Calculated properties

When the gas-phase protonolysis TS for Al(CH3)3 + CH3CH2OH → Al(CH3CH2O)(CH3)2 + CH4 (singlet path) is calculated with ωB97X-D3(BJ), the distance between the H and C atoms of the bond being made is 1.48 angstrom and the Mayer bond order of the forming H-C bond is 0.38.

We ran RPBE//rev-vdW-DF2 on the reaction I2* → 2 I* on Al/Rh-terminated RhAl(110) (remark: no saddle, as the path falls straight to the products; a reactant or product has no intact minimum) and found that its barrier along the proposed path, relative to the gas-phase reactant is -0.94 eV.

We ran HSE06 on r²SCAN+rVV10 geometries on layered hexagonal (held flat) GaN with Sr on 16.7% of the cation sites and Ge on 16.7% of the cation sites (stress-free, one quasi-random Ga32Sr8Ge8N48 cell) (remark: not checked against measurements) and found that its ΔE relative to wurtzite is 447.1 meV per formula unit.

When an O atom (bonded to 2 In and 1 Ga; 3.50 Å from the defect) at an O vacancy (charge 0; the missing O was bonded to 1 In and 2 Ga; nearest metals Ga at 1.5 Å, Ga at 1.7 Å, In at 2.2 Å, Ga at 3.5 Å and Ga at 3.6 Å) in amorphous oxide of In and Ga in the atomic ratio 1:5 is calculated with LAK on r²SCAN geometries (remark: such values missed their lab check; a learned potential made the glass), the ¹⁷O NMR quadrupolar coupling parameter C_Q is 5.63 MHz.